compound	space group	functional	result
Ge4SSe3	Pmmm	PBE	formation energy -0.20 eV/atom
AlCNi3	Pm-3m	MACE-MPA-0 (machine-learned potential)	shear modulus (Hill average) 67.18 GPa; Young's modulus (Hill average) 179.8 GPa; elastic constant C11 333.5 GPa; elastic constant C12 110.9 GPa; elastic constant C44 47.32 GPa